With DFT (LDA), we obtain for InBr2I (space group P63/mmc) (remark: doubtful: it includes the strain energy of another functional's geometry) a formation energy from the elements of -0.55 eV atom⁻¹. Calculations on V2C (space group P-3m1) with PBEsol+DMFT yield a largest long-lived d-shell local moment in the paramagnetic state of 0.095 μ_B, a highest instantaneous on-site magnetic moment of the d electrons of 1.770 μ_B and a mass enhancement factor of 1.211. With DFT-PBEsol, we obtain for Lu6WO12 (space group R-3) a formation energy from the elements of -3.36 eV atom⁻¹. With DFT-HSE06, we obtain for ordered CdS0.75Se0.25 (space group Pm) (+4.5% [100]/[001] shear strain) a theoretical smallest direct gap of 1.904 eV, a hole effective mass m_h* harmonically averaged over directions of 0.469 m0, an energy relative to the unstrained structure of 2.594 meV per atom and a shear stress of 0.694 GPa. Calculations on Pd5SnGa (space group P4/mmm) with PET-OMAD-S (machine-learned potential) yield a G_H of 55.79 GPa, a Hill-averaged Young's modulus of 149.7 GPa, a stiffness matrix element C11 of 215.9 GPa, a stiffness matrix element C12 of 119.8 GPa, a stiffness matrix element C13 of 135.0 GPa and a stiffness matrix element C33 of 203.6 GPa. Calculations on Sr5Cu (space group P4/mmm) with DFT-PBEsol yield a mean atomic volume of 41.9 Å^3/atom. With HSE06+D3(BJ), we obtain for C4O6 (space group P21/c) a theoretical smallest direct gap of 4.902 eV and a median photon energy hν for optical transitions of 11.63 eV. With DFT-HSE06, we obtain for Mn5Ge (space group P-62m) a theoretical band gap E_g of 0.00 eV.